First-principles data

polar orthorhombic (Pca21) ZrO2 with Y on 12.5% of the cation sites, Si on 6.25% of the cation sites and compensating vacancies on 3.12% of the O sites, stress-free, one quasi-random Zr26Y4Si2O62 cell, single domain, axis 1 the long one and 3 along the polarization as counted from fluorite | PBEsol (remark: not checked against measurements) | elastic constant C11 298 GPa | elastic constant C22 345 GPa | elastic constant C33 336 GPa | elastic constant C23 117 GPa | elastic constant C13 103 GPa | elastic constant C12 123 GPa
lithium- and zirconium-codoped wurtzite GaN, with 8.33% and 16.7% of cation sites occupied, respectively, zero stress, one Ga36Zr8Li4N48 special quasirandom structure (SQS), single-domain | r²SCAN+rVV10 (remark: not checked against measurements) | elastic constant C11 280 GPa | elastic constant C12 126 GPa | elastic constant C13 105 GPa | elastic constant C33 248 GPa | elastic constant C44 75 GPa